Calculated properties

- regular Al-O bond near the interface of an amorphous Al2O3 film on monolayer MoS2, 2.1 Å into the amorphous Al2O3 from interface 1, total charge 0, reaction: among the atoms of Al-O + HF, a step that breaks Al-O, Al-O, Al-O and O-H and forms Al-O, Al-O and O-H: HISS (remark: one path at one site in one model; a more direct path may be much lower; may include a change elsewhere in the stack; not checked against measurements) activation barrier in the forward direction 0.51 eV, reverse activation energy 0.87 eV
- amorphous InGaZnO4 with 6.9 OH per nm², N atom (bonded to 2 C and Zr, and to Ga of the surface; N-C 1.47 Å, N-Zr 2.35 Å, N-surface Ga 2.16 Å) of intact adsorbed ZrCp(NMe2)3, coverage 0.86 per nm²: PBEsol ΔSCF on r²SCAN+rVV10 geometries (remark: not checked against measurements; one small patch, and a learned potential made the glass; the surface is metastable, as it has a lower form; at best metastable, as a reacted form is lower) nitrogen 1s core-level binding-energy shift relative to gas-phase CpZr(NMe2)3 N bonded to 2 C and Zr, averaged over 3 atoms 0.18 eV